Relaxed structures from a DFT study of these cases:
- N on O's site with added H near the interface of amorphous Al2O3 on ZnO(11-20)
- N on O's site near the interface of amorphous Al2O3 on ZnO(11-20)

They can include metastable forms and reference structures, such as a clean host or a free molecule. Learned potentials proposed many of the starting structures, and made any amorphous part.

A periodic cell (Al50HNO138Zn64, charge +1, net moment 1 μB), relaxed in r2SCAN:
254
Lattice="11.2082 0 0 0 10.4233 0 0 0 24.4161" pbc="T T T"
Zn 7.523 2.713 0.247
O 3.942 7.168 0.506
O 9.69 1.744 0.581
Zn 3.826 5.171 0.609
O 7.566 10.061 0.592
Zn 9.556 10.211 0.566
O 1.87 4.618 0.748
O 7.546 4.619 0.696
O 3.789 2.09 0.847
Zn 1.873 2.626 0.79
O 9.47 7.277 0.826
Zn 1.989 7.916 0.756
Zn 7.64 7.939 0.815
O 1.999 9.82 0.781
Zn 3.742 0.083 0.926
Zn 9.306 5.25 0.924
O 6.726 2.093 2.181
Zn 10.348 2.535 2.245
Zn 6.635 5.221 2.246
Zn 4.824 7.814 2.242
Zn 6.728 0.139 2.297
O 4.728 4.661 2.279
O 4.879 9.804 2.324
O 10.386 9.772 2.312
Zn 1.033 10.406 2.324
O 1.038 1.97 2.38
Zn 4.887 2.697 2.392
O 10.409 4.529 2.36
O 1.126 7.188 2.421
O 6.681 7.217 2.351
Zn 10.481 7.817 2.41
Zn 1.037 5.238 2.453
Zn 7.612 2.637 3.841
Zn 9.472 0.001 3.899
O 3.904 1.977 3.938
O 9.474 1.976 3.922
O 7.581 4.607 3.911
Zn 3.869 5.238 3.942
O 3.909 7.214 3.894
O 7.608 9.805 3.902
Zn 3.901 10.417 3.932
Zn 2.026 2.579 3.968
O 2.021 4.558 3.995
Zn 9.454 5.178 3.976
O 9.482 7.157 3.976
Zn 2.047 7.847 4.009
Zn 7.619 7.818 3.958
O 2.028 9.815 3.959
O 6.709 1.966 5.496
Zn 4.842 2.601 5.549
Zn 10.432 2.59 5.524
O 4.815 4.579 5.547
Zn 6.685 5.209 5.534
Zn 4.833 7.798 5.535
O 4.831 9.773 5.536
O 10.434 9.759 5.506
Zn 6.684 10.411 5.531
O 1.088 1.959 5.594
O 10.429 4.561 5.577
Zn 1.087 5.189 5.606
O 1.101 7.167 5.609
O 6.699 7.186 5.588
Zn 10.437 7.775 5.567
Zn 1.088 10.408 5.563
Zn 9.427 10.416 7.016
Zn 7.641 2.574 7.113
O 7.638 4.546 7.131
Zn 3.907 10.392 7.14
O 3.903 1.947 7.157
O 9.519 1.941 7.174
Zn 2.041 2.582 7.195
O 2.03 4.555 7.218
Zn 9.505 5.15 7.208
Zn 3.899 5.181 7.177
O 9.499 7.14 7.187
O 3.914 7.158 7.169
Zn 2.047 7.77 7.22
Zn 7.627 7.775 7.212
O 2.033 9.751 7.169
O 7.606 9.761 7.17
O 10.488 9.715 8.635
O 6.74 1.926 8.743
Zn 4.88 2.558 8.748
Zn 6.712 5.149 8.748
O 4.84 9.747 8.742
Zn 10.462 2.514 8.8
O 4.84 4.535 8.79
O 10.446 4.492 8.827
Zn 10.448 7.662 8.795
Zn 4.868 7.771 8.778
Zn 1.195 10.411 8.789
O 1.14 1.942 8.852
Zn 1.108 5.127 8.854
O 1.117 7.123 8.854
O 6.729 7.119 8.854
Zn 6.724 10.359 8.854
H 9.982 10.149 9.335
Zn 7.72 2.481 10.33
O 7.665 4.457 10.31
Zn 3.878 10.366 10.329
O 3.988 1.923 10.375
Zn 3.916 5.128 10.408
O 3.942 7.106 10.395
O 9.541 7.062 10.399
Zn 2.082 7.74 10.447
O 2.007 9.709 10.398
N 7.683 9.708 10.414
O 9.612 1.791 10.463
Zn 2.125 2.535 10.47
O 2.044 4.521 10.474
Zn 9.526 5.068 10.483
Zn 7.671 7.755 10.477
Zn 9.202 0.044 11.337
O 4.844 9.696 11.896
O 6.804 1.806 12.024
Zn 10.705 2.431 12.007
Zn 4.896 2.485 12.034
Zn 6.804 5.083 11.973
Zn 10.475 7.569 12.049
Zn 4.851 7.702 12.036
O 1.339 1.779 12.138
O 10.539 4.376 12.068
O 4.898 4.505 12.072
Zn 1.177 5.096 12.193
O 1.22 7.135 12.205
O 6.718 7.059 12.225
Zn 1.186 10.236 12.154
Zn 6.646 10.201 12.347
O 10.551 9.526 12.355
O 8.016 4.156 13.119
O 9.241 6.513 13.175
O 8.102 9.24 13.21
O 2.63 9.386 13.224
O 9.321 1.555 13.343
O 3.749 1.614 13.363
Al 7.774 2.472 13.393
O 2.462 4.191 13.403
O 3.732 6.777 13.397
Al 4.094 10.32 13.52
Al 9.675 4.832 13.649
Al 4.017 5.029 13.579
Al 7.849 7.51 13.584
Al 2.246 7.728 13.588
Al 2.198 2.402 13.774
Al 9.604 9.807 14.09
O 0.562 2.864 14.337
O 5.645 10.05 14.281
O 0.188 5.563 14.376
O 11.1 0.234 14.648
Al 10.382 1.923 14.828
O 6.776 2.025 14.765
O 4.937 4.27 14.87
O 9.796 8.263 15.013
O 9.521 3.695 15.077
O 1.294 8.106 15.085
Al 11.064 7.061 15.239
Al 1.297 4.361 15.266
O 7.428 7.202 15.266
Al 6.823 0.309 15.361
O 8.581 0.07 15.515
O 2.517 0.346 15.644
O 2.535 2.973 15.719
O 2.738 5.552 15.729
Al 1.046 9.857 15.719
Al 6.122 3.205 15.909
Al 3.769 4.163 16.268
O 4.917 7.718 16.301
O 6.882 4.792 16.377
Al 6.236 6.47 16.448
Al 8.777 7.576 16.484
O 10.199 1.827 16.613
O 10.249 6.539 16.717
Al 3.18 1.496 16.838
Al 10.07 3.578 16.759
O 4.643 2.692 16.916
O 0.441 4.362 16.88
Al 3.439 6.761 16.985
O 6.321 10.398 16.999
Al 9.523 0.184 17.1
O 0.003 9.786 17.224
O 7.22 2.543 17.293
O 4.609 5.413 17.454
Al 5.031 9.103 17.621
O 1.751 6.858 17.74
O 8.896 8.889 17.705
O 3.939 0.055 17.846
O 7.367 6.941 17.767
Al 7.483 4.188 17.895
Al 0.228 5.914 18.013
O 9.209 4.315 18.136
Al 6.992 1.104 18.253
O 2.161 1.613 18.396
O 3.933 7.878 18.461
O 8.681 0.737 18.634
O 2.817 4.173 18.829
Al 11.112 9.032 18.849
Al 7.678 8.285 18.878
Al 4.545 4.505 19.02
Al 1.348 3.058 19.093
O 10.722 7.303 19.142
O 6.189 9.231 19.145
Al 2.832 0.159 19.194
O 6.307 4.143 19.213
Al 2.394 7.678 19.179
O 1.65 9.257 19.332
O 10.899 2.371 19.411
O 0.407 4.737 19.402
Al 9.991 3.93 19.758
O 6.278 1.483 19.935
Al 9.692 1.253 20.101
O 10.395 9.941 20.198
O 8.647 2.774 20.311
O 2.199 6.636 20.495
O 8.166 7.764 20.482
Al 5.705 10.291 20.498
Al 6.976 3.116 20.553
Al 9.804 6.963 20.644
Al 2.366 4.811 20.673
O 3.908 10.325 20.667
O 4.23 4.737 20.761
O 1.832 3.043 20.853
O 9.479 5.229 20.89
O 6.88 4.39 21.802
O 11.043 7.618 21.773
O 6.653 9.662 21.847
O 1.379 0.184 22.036
O 10.128 1.169 21.98
Al 10.885 9.93 21.96
Al 5.294 5.094 22.108
O 5.46 6.855 22.131
Al 7.11 7.794 22.111
Al 1.66 1.989 22.199
Al 1.609 7.084 22.152
O 1.853 5.26 22.366
Al 3.127 10.119 22.352
Al 8.655 4.943 22.497
O 2.929 8.278 22.534
O 3.301 1.585 22.735
O 8.485 6.791 22.759
O 8.773 3.297 23.101
Al 10.116 2.275 23.365
Al 4.581 7.928 23.402
O 10.174 9.213 23.437
O 0.672 2.807 23.475
O 4.628 4.179 23.496
Al 10.236 7.353 23.546
O 6.129 1.579 23.62
O 10.3 5.311 23.58
O 4.521 9.813 23.569
Al 6.365 10.166 23.613
Al 4.56 2.404 23.673
Al 0.844 5.045 23.758
O 6.396 8.248 23.806
O 0.88 6.966 23.916

A periodic cell (Al50HNO138Zn64, charge +1, net moment 1 μB), relaxed in r2SCAN:
254
Lattice="11.2082 0 0 0 10.4233 0 0 0 24.4161" pbc="T T T"
Zn 7.505 2.716 0.236
O 3.92 7.171 0.499
O 9.685 1.744 0.584
Zn 3.808 5.173 0.601
O 7.553 10.066 0.58
Zn 9.545 10.215 0.588
O 1.852 4.624 0.748
O 7.536 4.624 0.682
O 3.769 2.093 0.839
Zn 1.852 2.628 0.788
O 9.461 7.287 0.842
Zn 1.97 7.921 0.76
Zn 7.63 7.941 0.79
O 1.979 9.821 0.806
Zn 3.724 0.086 0.92
Zn 9.294 5.256 0.938
O 6.71 2.099 2.176
Zn 6.618 5.219 2.229
Zn 4.804 7.822 2.224
Zn 6.714 0.144 2.282
Zn 10.332 2.534 2.252
O 4.712 4.661 2.272
O 6.658 7.215 2.316
O 4.862 9.811 2.323
O 10.363 9.784 2.35
Zn 1.012 10.413 2.345
O 1.025 1.977 2.385
Zn 4.868 2.697 2.383
O 10.394 4.53 2.371
O 1.105 7.19 2.424
Zn 10.466 7.829 2.427
Zn 1.022 5.239 2.455
Zn 7.603 2.64 3.832
O 3.889 1.979 3.935
O 9.46 1.978 3.931
O 7.571 4.61 3.895
Zn 3.852 5.245 3.93
O 3.885 7.22 3.874
Zn 7.604 7.828 3.899
O 7.591 9.812 3.891
Zn 3.881 10.419 3.929
Zn 9.459 0.002 3.96
Zn 2.011 2.583 3.974
O 2.007 4.562 3.998
Zn 9.443 5.184 3.986
O 9.463 7.167 3.997
Zn 2.025 7.852 4.008
O 2.005 9.82 3.985
Zn 6.678 0.014 5.516
O 6.699 1.987 5.499
Zn 4.828 2.606 5.54
Zn 10.413 2.582 5.539
O 4.802 4.584 5.535
Zn 6.672 5.196 5.516
O 6.663 7.176 5.514
Zn 4.804 7.813 5.507
O 4.82 9.786 5.54
O 1.075 1.965 5.6
O 10.412 4.56 5.586
Zn 1.07 5.183 5.608
O 1.074 7.163 5.603
Zn 10.426 7.797 5.582
O 10.396 9.775 5.588
Zn 1.055 10.414 5.587
Zn 7.691 7.832 7.003
Zn 7.651 2.564 7.115
O 7.634 4.554 7.122
O 3.848 7.15 7.115
O 7.622 9.784 7.139
Zn 3.856 10.414 7.123
O 9.518 1.941 7.192
O 3.897 1.964 7.158
Zn 2.021 2.572 7.211
O 2.014 4.548 7.221
Zn 3.874 5.171 7.158
Zn 9.508 5.162 7.222
O 9.502 7.151 7.225
Zn 1.981 7.786 7.218
O 1.996 9.762 7.201
Zn 9.502 10.389 7.233
O 6.605 7.141 8.604
Zn 4.877 2.561 8.745
Zn 6.721 5.098 8.745
Zn 4.685 7.813 8.726
O 4.817 9.76 8.715
O 6.741 1.922 8.76
Zn 10.477 2.53 8.799
O 10.448 4.509 8.831
O 4.845 4.55 8.774
Zn 10.443 7.754 8.838
Zn 1.084 10.371 8.833
Zn 6.703 10.353 8.801
O 1.143 1.926 8.867
Zn 1.106 5.138 8.86
O 1.111 7.126 8.878
O 10.421 9.732 8.871
H 7.011 7.713 9.278
O 7.67 4.484 10.31
N 7.69 9.613 10.306
Zn 3.888 10.38 10.325
O 3.998 1.934 10.382
O 9.604 1.855 10.449
Zn 7.729 2.482 10.352
Zn 3.924 5.114 10.407
O 3.971 7.101 10.401
O 2.046 9.696 10.399
Zn 2.12 2.529 10.476
O 2.056 4.521 10.469
Zn 9.558 5.03 10.508
O 9.61 7.028 10.48
Zn 2.09 7.733 10.462
Zn 9.549 10.296 10.571
Zn 8.009 7.908 11.091
O 4.925 9.692 11.856
O 6.819 1.794 12.04
Zn 10.676 2.348 12.018
Zn 4.907 2.479 12.044
Zn 6.83 5.046 12.003
Zn 4.895 7.701 12.036
O 1.345 1.765 12.147
O 10.567 4.325 12.082
O 4.93 4.494 12.053
Zn 10.57 7.558 12.136
Zn 1.199 5.049 12.212
O 1.28 7.112 12.247
O 10.559 9.555 12.212
Zn 1.223 10.22 12.153
Zn 6.749 10.225 12.28
O 6.737 7.006 12.365
O 8.06 4.098 13.103
O 8.141 9.133 13.099
O 9.246 6.466 13.209
O 2.703 9.376 13.21
O 9.33 1.49 13.41
O 3.773 1.586 13.368
Al 7.798 2.427 13.422
O 2.513 4.149 13.366
O 3.798 6.758 13.405
Al 4.178 10.303 13.464
Al 4.049 5 13.566
Al 2.33 7.725 13.601
Al 9.706 4.783 13.658
Al 7.891 7.478 13.713
Al 2.218 2.385 13.768
Al 9.628 9.893 13.903
O 5.701 10.019 14.266
O 0.591 2.852 14.356
O 0.224 5.52 14.371
O 11.125 0.223 14.612
Al 10.417 1.916 14.847
O 6.818 2.015 14.817
O 4.943 4.224 14.854
O 9.908 8.28 14.855
O 9.536 3.672 15.09
O 1.371 8.101 15.091
Al 11.159 7.044 15.184
Al 1.283 4.32 15.329
Al 6.821 0.296 15.385
O 7.501 7.298 15.414
O 8.564 10.358 15.479
O 2.471 0.347 15.706
O 2.543 2.968 15.749
O 2.729 5.534 15.727
Al 1.022 9.843 15.727
Al 6.184 3.227 15.956
Al 3.796 4.15 16.254
O 6.891 4.853 16.274
O 4.955 7.736 16.318
Al 8.971 7.74 16.337
Al 6.245 6.493 16.495
O 10.147 1.781 16.605
O 10.312 6.615 16.665
Al 9.974 3.536 16.808
Al 3.184 1.5 16.858
O 4.673 2.687 16.926
O 0.376 4.324 16.91
O 6.32 0.08 17.039
Al 3.424 6.749 16.984
Al 9.452 0.152 17.086
O 11.104 9.707 17.205
O 7.3 2.736 17.353
O 4.591 5.402 17.445
Al 5.019 9.123 17.637
O 1.724 6.828 17.74
O 8.711 8.795 17.692
O 3.94 0.07 17.864
Al 7.446 4.561 17.934
Al 0.189 5.899 18.015
O 7.201 6.585 18.033
Al 7.02 1.255 18.232
O 9.212 4.43 18.161
O 2.146 1.61 18.407
O 3.885 7.884 18.421
O 8.671 0.727 18.613
O 2.788 4.172 18.822
Al 7.583 8.098 18.892
Al 11.108 9.028 18.872
Al 4.511 4.51 19.029
Al 1.325 3.061 19.081
O 10.681 7.306 19.136
O 6.144 9.124 19.136
Al 2.825 0.164 19.203
O 6.262 4.168 19.23
Al 2.365 7.671 19.163
O 1.636 9.261 19.308
O 10.864 2.394 19.358
O 0.406 4.757 19.439
Al 9.972 3.951 19.767
O 6.279 1.481 19.913
Al 9.68 1.263 20.081
O 10.384 9.952 20.194
O 8.638 2.778 20.306
Al 5.716 10.269 20.45
Al 6.964 3.134 20.527
O 2.174 6.655 20.495
O 8.149 7.743 20.509
Al 2.305 4.818 20.658
Al 9.789 6.963 20.657
O 3.911 10.318 20.657
O 1.79 3.037 20.846
O 4.176 4.747 20.767
O 9.463 5.234 20.916
O 6.86 4.388 21.804
O 11.024 7.636 21.774
O 6.636 9.661 21.831
O 1.371 0.178 22.025
O 10.132 1.182 21.968
Al 10.871 9.935 21.963
Al 5.266 5.091 22.096
O 5.443 6.853 22.132
Al 7.09 7.791 22.117
Al 1.641 1.986 22.195
Al 1.591 7.094 22.153
Al 3.124 10.123 22.338
O 1.811 5.267 22.357
Al 8.629 4.945 22.518
O 2.914 8.283 22.532
O 3.287 1.587 22.721
O 8.463 6.796 22.791
O 8.76 3.293 23.102
Al 10.107 2.275 23.366
Al 4.561 7.931 23.396
O 10.162 9.226 23.447
O 0.662 2.802 23.48
O 4.607 4.181 23.492
O 6.111 1.583 23.619
O 10.281 5.315 23.596
Al 10.219 7.362 23.557
O 4.503 9.819 23.567
Al 6.348 10.172 23.598
Al 4.542 2.406 23.664
Al 0.824 5.054 23.761
O 6.372 8.258 23.8
O 0.862 6.976 23.916

A periodic cell (Al50HNO138Zn64, charge +1, net moment 1 μB), relaxed in r2SCAN:
254
Lattice="11.2082 0 0 0 10.4233 0 0 0 24.4161" pbc="T T T"
Zn 7.535 2.703 0.256
O 3.939 7.166 0.513
O 9.649 1.741 0.588
Zn 3.821 5.167 0.624
O 7.558 10.059 0.609
Zn 9.547 10.208 0.598
O 7.546 4.615 0.695
O 3.775 2.089 0.849
Zn 1.855 2.625 0.79
O 1.861 4.631 0.762
O 9.463 7.291 0.846
Zn 1.994 7.924 0.779
Zn 7.629 7.946 0.832
O 1.994 9.825 0.798
Zn 3.739 0.084 0.936
Zn 9.299 5.259 0.941
O 6.714 2.084 2.19
Zn 10.331 2.525 2.25
Zn 6.631 5.206 2.248
Zn 4.821 7.807 2.25
Zn 6.724 0.132 2.317
O 4.725 4.651 2.288
O 4.874 9.794 2.329
O 10.375 9.774 2.349
Zn 1.022 10.406 2.342
O 1.022 1.968 2.381
Zn 4.877 2.687 2.395
O 10.4 4.521 2.368
O 1.117 7.182 2.427
O 6.675 7.203 2.359
Zn 10.475 7.819 2.435
Zn 1.025 5.23 2.473
O 3.892 1.962 3.94
O 9.457 1.957 3.92
Zn 7.6 2.619 3.851
O 7.574 4.59 3.914
Zn 3.863 5.224 3.949
O 3.899 7.199 3.894
O 7.603 9.785 3.918
Zn 3.892 10.402 3.933
Zn 2.016 2.566 3.962
O 2.017 4.545 4.002
Zn 9.446 5.163 3.987
O 9.477 7.143 3.995
Zn 2.039 7.834 4.017
Zn 7.615 7.801 3.967
O 2.017 9.802 3.975
Zn 9.466 10.406 3.962
O 6.697 1.938 5.503
Zn 4.837 2.576 5.548
Zn 10.409 2.555 5.527
O 4.812 4.553 5.548
Zn 6.68 5.183 5.539
Zn 4.833 7.779 5.527
O 4.839 9.752 5.524
O 1.069 1.934 5.572
O 10.419 4.532 5.582
Zn 1.07 5.169 5.606
O 1.085 7.146 5.608
O 6.696 7.16 5.596
Zn 10.422 7.768 5.594
O 10.401 9.747 5.584
Zn 1.056 10.383 5.576
Zn 6.703 10.383 5.561
Zn 7.639 2.53 7.117
O 7.632 4.506 7.131
Zn 3.872 10.368 7.095
O 3.891 1.921 7.159
O 9.501 1.894 7.16
Zn 2.027 2.553 7.157
O 2.025 4.525 7.21
Zn 9.495 5.135 7.208
Zn 3.887 5.154 7.17
O 3.901 7.128 7.15
O 9.497 7.115 7.213
Zn 7.63 7.748 7.214
Zn 2.037 7.756 7.208
O 2.011 9.732 7.182
O 7.619 9.73 7.203
Zn 9.492 10.341 7.227
O 6.708 1.884 8.747
Zn 4.865 2.528 8.745
Zn 6.706 5.103 8.742
Zn 4.867 7.729 8.747
O 4.832 9.703 8.675
O 1.122 1.895 8.793
Zn 10.451 2.499 8.754
O 4.831 4.493 8.784
O 10.447 4.472 8.811
Zn 1.091 5.128 8.825
O 1.116 7.107 8.845
Zn 10.451 7.723 8.806
Zn 1.076 10.341 8.793
Zn 6.701 10.324 8.848
O 6.723 7.071 8.854
O 10.437 9.701 8.856
Zn 3.856 10.388 10.191
Zn 7.685 2.441 10.332
Zn 2.097 2.556 10.334
O 7.667 4.421 10.302
O 3.934 7.019 10.347
O 9.552 1.813 10.38
O 3.969 1.913 10.415
Zn 3.904 5.042 10.409
O 9.577 7.011 10.421
Zn 2.102 7.715 10.404
Zn 7.706 7.692 10.448
N 7.685 9.634 10.388
O 2.043 9.686 10.388
O 2.012 4.525 10.462
Zn 9.537 5.029 10.465
Zn 9.522 10.228 10.543
O 4.941 9.489 11.653
Zn 10.549 2.378 11.919
Zn 4.942 7.483 11.936
O 1.226 1.787 11.977
Zn 6.824 5 11.975
Zn 10.479 7.615 12.046
O 6.773 1.774 12.055
Zn 4.867 2.424 12.114
O 10.551 4.341 12.07
O 4.914 4.47 12.085
Zn 1.208 10.214 12.098
Zn 1.148 5.17 12.187
O 6.783 6.978 12.242
O 1.265 7.217 12.228
O 10.537 9.595 12.214
Zn 6.704 10.193 12.169
H 4.224 9.588 12.324
O 8.057 4.097 13.11
O 9.274 6.509 13.218
O 8.035 9.266 13.204
O 2.815 9.466 13.216
O 2.485 4.216 13.288
O 9.346 1.515 13.408
O 3.602 1.678 13.445
Al 7.787 2.42 13.411
Al 2.06 2.51 13.394
O 3.805 6.772 13.384
Al 9.701 4.817 13.641
Al 4.026 5.01 13.604
Al 7.882 7.532 13.566
Al 2.37 7.785 13.554
Al 9.619 9.96 13.889
Al 3.739 0.145 14.302
O 0.261 5.53 14.346
O 0.667 2.862 14.377
O 5.422 10.142 14.409
O 11.174 0.283 14.599
O 6.831 2.005 14.814
Al 10.445 1.969 14.836
O 9.989 8.37 14.807
O 4.912 4.172 14.861
O 9.568 3.689 15.063
Al 11.185 7.073 15.119
O 1.417 8.149 15.057
O 7.547 7.359 15.32
Al 6.785 0.273 15.364
Al 1.302 4.322 15.385
O 8.563 10.38 15.502
O 2.598 0.298 15.701
O 2.779 5.544 15.667
Al 1.008 9.848 15.72
Al 6.193 3.231 15.939
O 2.454 3.033 16.09
O 6.868 4.886 16.247
Al 9.013 7.845 16.249
Al 3.805 4.143 16.301
O 4.983 7.731 16.32
Al 6.338 6.567 16.417
O 10.159 1.817 16.593
O 10.332 6.7 16.615
Al 9.941 3.572 16.8
O 4.718 2.649 16.919
O 0.307 4.402 16.884
O 6.331 0.081 17.048
Al 3.187 1.582 16.987
Al 3.454 6.737 16.976
Al 9.457 0.2 17.09
O 11.14 9.757 17.201
O 7.317 2.772 17.338
O 4.54 5.367 17.492
O 1.742 6.809 17.718
O 8.745 8.819 17.673
Al 5.036 9.131 17.662
O 3.935 0.075 17.889
Al 7.42 4.608 17.924
Al 0.171 5.922 17.987
O 7.205 6.616 17.998
Al 7.022 1.287 18.219
O 9.185 4.466 18.156
O 3.887 7.891 18.411
O 2.142 1.583 18.505
O 8.672 0.754 18.612
O 2.793 4.149 18.925
Al 7.616 8.114 18.874
Al 11.115 9.038 18.864
Al 1.319 3.067 19.142
Al 4.509 4.529 19.084
O 10.688 7.316 19.121
O 6.164 9.125 19.145
O 6.265 4.188 19.237
Al 2.367 7.64 19.152
Al 2.837 0.127 19.254
O 1.642 9.232 19.311
O 10.858 2.402 19.354
O 0.388 4.764 19.408
Al 9.967 3.968 19.751
O 6.286 1.494 19.909
Al 9.685 1.275 20.091
O 10.391 9.962 20.181
O 8.644 2.792 20.308
Al 6.974 3.15 20.53
O 2.188 6.642 20.501
O 8.168 7.75 20.496
Al 5.747 10.275 20.461
Al 2.338 4.809 20.715
Al 9.807 6.973 20.654
O 3.942 10.299 20.68
O 4.202 4.747 20.824
O 1.745 3.057 20.912
O 9.481 5.245 20.915
O 6.886 4.396 21.814
O 11.044 7.665 21.766
O 6.664 9.666 21.844
O 1.39 0.158 22.018
O 10.143 1.175 21.967
Al 10.881 9.923 21.955
Al 5.301 5.094 22.139
O 5.468 6.855 22.146
Al 7.113 7.798 22.122
Al 1.644 1.962 22.227
Al 1.609 7.111 22.156
O 1.837 5.291 22.395
Al 3.147 10.116 22.359
Al 8.658 4.95 22.516
O 2.941 8.279 22.542
O 3.304 1.578 22.729
O 8.491 6.805 22.781
O 8.79 3.303 23.105
Al 10.115 2.261 23.374
Al 4.586 7.928 23.413
O 10.159 9.234 23.446
O 0.67 2.74 23.521
O 4.634 4.176 23.522
O 6.13 1.579 23.631
O 10.3 5.331 23.603
Al 10.219 7.378 23.564
O 4.525 9.814 23.584
Al 6.368 10.17 23.617
Al 4.558 2.399 23.68
Al 0.841 5.116 23.796
O 6.398 8.255 23.812
O 0.867 7.011 23.923
